DFT results

* Sn2Ge5Si (space group P3m1), +1.12% shear strain between [11-20] and [1-100]: GFN1-xTB (tight binding) E(ε) − E(0) 0.238 meV atom⁻¹, τ_shear 0.233 GPa
* ordered Hf0.75Zr0.25O2 (space group P-42m), uniaxial strain ε = +2% along [001]: PET-MAD-S 1.6 (machine-learned potential) E(ε) − E(0) 4.074 meV atom⁻¹, uniaxial stress σ (positive in tension) 5.588 GPa
* Zn3STe2 (space group C222), biaxially strained by +2.4% in the (001) plane: MACE-MPA-0 (machine-learned potential) E(ε) − E(0) 5.540 meV atom⁻¹, direction-averaged in-plane stress σip (positive for tension) 1.386 GPa
* zinc-blende aluminium nitride, uniaxial strain ε = +2% along [001]: RPBE E(ε) − E(0) 2.543 meV atom⁻¹, uniaxial stress σ (positive in tension) 3.881 GPa
* Bi2TeSe (space group P3m1), -3% uniaxial strain along [1-100]: PET-MAD-S 1.6+D3(BJ) (machine-learned potential) E(ε) − E(0) 3.789 meV atom⁻¹, uniaxial stress σ (positive in tension) -1.243 GPa
* cubic aluminium phosphide, biaxially strained by +1.2% in the (110) plane: GFN1-xTB (tight binding) E(ε) − E(0) 2.598 meV atom⁻¹, direction-averaged in-plane stress σip (positive for tension) 1.591 GPa
* HfTi5N6 (space group C2/m), +0.8% uniaxial strain along [100]: MACE-MPA-0 (machine-learned potential) E(ε) − E(0) 0.769 meV atom⁻¹, uniaxial stress σ (positive in tension) 3.058 GPa
* ordered Sn0.0625Si0.4375Ge0.5 (space group Pm), biaxially strained by +2% in the (100) plane: PET-OMat-S (machine-learned potential) E(ε) − E(0) 7.465 meV atom⁻¹, direction-averaged in-plane stress σip (positive for tension) 2.592 GPa